Computed values

Crystal & Symmetry & Theory & Result \\
\hline
tetragonal AlGePt$_6$ & P4/mmm & r2SCAN & unsigned quadrupole coupling constant (QCC) of Ge 4.14 MHz; highest nuclear quadrupole resonance frequency of germanium 0.689 MHz \\
Mg4Au5Sb & P4/mmm & HSE06 & calculated band gap in the presence of spin-orbit coupling 0.00 eV \\
monoclinic Cl$_6$KRbV & C2 & r2SCAN+U+rVV10 & volume 32 A^3/atom \\
tetragonal Ag$_3$GaIn$_4$La$_2$ & P$\bar{4}$m2 & r2SCAN & volume-specific absorption cross-section σ$_{abs}$/V of a small sphere in H₂O (400–700 nm) 17 μm²/μm³; volume-specific absorption cross-section σ$_{abs}$/V of a small sphere in H₂O (700–1350 nm) 6.0 μm²/μm³ \\
orthorhombic AgInS$_4$Sn & Imma & r2SCAN & m$_e$*[010] 0.17 mₑ; electron effective mass along c 0.20 mₑ; electron effective mass m$_e$* along the a direction 0.22 mₑ \\
orthorhombic Ca$_3$Sr$_4$ & Immm & r2SCAN & enthalpy of formation 0.0 eV per atom \\
tetragonal CrPt$_2$Rh$_9$ & P4/mmm & r2SCAN & abs(m$_{spin}$) on Cr (SOC) 2.54 μB; total spin magnetic moment with spin-orbit coupling 1.09 μB per formula unit \\
monoclinic AuBr$_5$Tl$_2$ & C2/m & r2SCAN+rVV10 & E(VB) − E(VB−1) 0.04 eV \\
SrAgScSe2S & Cmcm & r2SCAN & shear modulus μ 30.0 GPa; E 76.5 GPa; Poisson's coefficient ν 0.27; ρ 5.16 g/cm^3; bulk modulus −V(∂P/∂V) 56.3 GPa; universal anisotropy index A^U 0.19 \\
La3Hg2 & I4/mmm & r2SCAN & unscreened Drude ħω_p 3.48 eV; smallest principal Drude plasma energy ħω_p 2.31 eV; first (lowest) plasmon energy 8.66 eV; localized surface plasmon resonance quality factor −ε$_1$/ε$_2$ at 633 nm 0.39; solar absorptivity of the opaque material 36 %; visible light transmittance of a 10 nm film 24 % \\
triclinic Bi$_{12}$F$_5$O$_{16}$ & P$\bar{1}$ & r2SCAN & Pugh's ratio B/G 1.93; longitudinal elastic wave velocity (v$_l$) 3.06 km/s; speed of sound (transverse waves) 1.70 km/s; average sound velocity 1.89 km/s; Debye temperature θ$_D$ 224 K; κ$_{ph}$,min 0.57 W/m·K \\
Sc4HfIr5 & P4/mmm & r2SCAN & imaginary part of the dielectric constant due to interband transitions at 0.5 eV 37; imaginary part of the dielectric constant due to interband transitions at 0.75 eV 42; imaginary part of the dielectric constant due to interband transitions at 1 eV 40; imaginary part of the dielectric constant due to interband transitions at 1.25 eV 35; imaginary part of the dielectric constant due to interband transitions at 1.5 eV 27; imaginary part of the dielectric constant due to interband transitions at 2 eV 13 \\
tetragonal Co$_2$InU$_2$ & P4/mbm & r2SCAN & ρλ product along the least favorable axis 16.6 ×10⁻¹⁶ Ω m²; degree of spin polarization of the current -46 % \\
Pb3Mn2PaO9 & P-3m1 & r2SCAN+U & volume 13 A^3/atom \\
tetragonal Al$_7$La$_2$Mg & P$\bar{4}$m2 & r2SCAN & imaginary part of the dielectric constant due to interband transitions at 0.5 eV 59; imaginary part of the dielectric constant due to interband transitions at 0.75 eV 46; imaginary part of the dielectric constant due to interband transitions at 1 eV 35; imaginary part of the dielectric constant due to interband transitions at 1.25 eV 30; imaginary part of the dielectric constant due to interband transitions at 1.5 eV 30; imaginary part of the dielectric constant due to interband transitions at 2 eV 26 \\
Ti5Rh6Au & Immm & r2SCAN & mean imaginary dielectric constant ε₂ due to interband transitions at wavelengths of 800 to 2500 nm 36 \\
BiSb & Pmma & r2SCAN+rVV10 & imaginary part of the dielectric constant due to interband transitions at 0.5 eV 120; imaginary part of the dielectric constant due to interband transitions at 0.75 eV 84; imaginary part of the dielectric constant due to interband transitions at 1 eV 68; imaginary part of the dielectric constant due to interband transitions at 1.25 eV 50; imaginary part of the dielectric constant due to interband transitions at 1.5 eV 46; imaginary part of the dielectric constant due to interband transitions at 2 eV 43 \\
monoclinic AgF$_2$O$_2$Ta & P2$_1$/m & r2SCAN & nearest-neighbour Ta–O distance 1.78 Å; nearest-neighbour Ta–F distance 1.93 Å; nearest-neighbour Ag–O distance 2.24 Å \\
triclinic C$_{21}$H$_{36}$O$_8$ & P1 & r2SCAN+SOC & spin-splitting energy ΔE (VB) 0.00 meV; conduction-electron spin splitting 0.00 meV \\
orthorhombic As$_2$MnSr$_2$ & Ibam & r2SCAN+rVV10 & largest local spin moment inside an integration sphere 3.97 μB \\
triclinic O$_{13}$P$_3$W$_2$ & P$\bar{1}$ & r2SCAN+U & saturation magnetization 0.045 T \\
Y2Mn3RuGe4 & P-4m2 & r2SCAN & volume 18 A^3/atom \\
CeAg2CuCl8 & P-1 & r2SCAN+U+rVV10 & total magnetic moment per atom 0.0 μB/atom \\
AgVOF4 & P21/c & r2SCAN & silver 4d occupation number per atom 9.9; mean energy of the filled silver 4d states measured from the valence band edge -0.66 eV; vanadium 3d occupation number per atom 2.7; mean energy of the filled vanadium 3d states measured from the valence band edge -4.79 eV; oxygen 2p occupation number per atom 4.5; mean energy of the filled oxygen 2p states measured from the valence band edge -3.38 eV \\